{"formula": "As₄BeMgSi₂", "sg": "I-4", "xc": "r2SCAN", "formation energy [eV per atom]": -0.31}
{"formula": "lithium monoboride", "sg": "P6₃/mmc", "xc": "r2SCAN+rVV10", "formation energy [eV per atom]": -0.22}